{"formula": "HfO2", "sg": "Pca21, No. 29", "case": "substitutional Sc impurity at the Hf site, charge 0, spin 1/2, about C1 symmetry, nucleus: Sc with 7 O at 2.11 to 2.31 Å, part of the defect, 2.16 Å from the atom with the most spin", "xc": "PBEsol on HSE06 geometries", "remark": "not checked against measurements; a lower, rearranged state exists; the electron may be partly the host's own", "⁴⁵Sc quadrupolar coupling constant C_Q [MHz]": 7.77}